Calculated properties

Calculations on the reaction [C3H3N2]H* + Hf(NMe2)4 → [C3H3N2]Hf(NMe2)3* + HNMe2 (Hf(NMe2)4 = tetrakis(dimethylamido)hafnium) at a full inhibitor layer of imidazole (bound by imidazole + OH* → C3H3N2* + H2O; 3.3 per nm²), less one molecule per cell, on amorphous HfO₂ with 6.7×10¹⁴ OH/cm² (1.19 nm² cell) with r2SCAN+rVV10 (remark: an unconfirmed saddle; one patch of a glass that a learned potential made; other bonds change too) yield a Bader charge on the reacting H atom in the transition state of 0.52 e and a Bader charge on the reacting Hf atom in the transition state of 2.46 e.

Calculations on the reaction O-[C3H9Si]* + Si(NCO)4 → O-Si(NCO)3* + [C3H9Si]NCO at a full inhibitor layer of (dimethylamino)trimethylsilane (bound by SiMe3(NMe2) + H* → SiC3H9* + C2H7N; 2.8 per nm²) on amorphous SiO₂ with 4.1×10¹⁴ OH/cm² (1.45 nm² cell) with r2SCAN+rVV10 (remark: an unconfirmed saddle; one patch of a glass that a learned potential made; the slab has a lower form) yield a transition-state Si-N distance of the reacting pairs, shorter of the two of 1.77 Å, a longer forming-or-breaking Si-N distance at the TS of 2.24 Å, a transition-state Si-O distance of the reacting pairs, shorter of the two of 1.95 Å and a longer forming-or-breaking Si-O distance at the TS of 1.95 Å.

Calculations on the reaction [C6H5S]* + Mo(CO)6 → [C6H5S]Mo(CO)5* + CO at a full inhibitor layer of benzenethiol (bound by PhSH → C6H5S* + ½ H2; 2.8 per nm²), less one molecule per cell, on clean TiN(100) surface (1.78 nm² cell, gas at 10 Pa) with transition-state theory on rev-vdW-DF2//r2SCAN+rVV10 (remark: not checked against measurements; with estimated vibrations) yield a lg(k_rev/s⁻¹), T = 250 °C of 9.5 and a log10 of the fraction of impinging molecules that react at 250 °C of -11.5.

With transition-state theory on optB88-vdW//r2SCAN+rVV10, we obtain for the reaction Co(CO)3(NO) → Co(CO)3(NO)* (between the inhibitors) at a full inhibitor layer of (dimethylamino)trimethylsilane (bound by SiMe3(NMe2) → SiC5H14N* + ½ H2; 1.9 per nm²) on clean ruthenium (0001) surface (1.57 nm² cell, gas at 10 Pa) (remark: not checked against measurements; from a constrained structure, not a true saddle; the inhibitors move aside, over an unknown barrier; the top may be a constrained point on the way into the layer; with estimated vibrations) a log10(k/s⁻¹) from the adsorbed state at 250 °C of 5.2.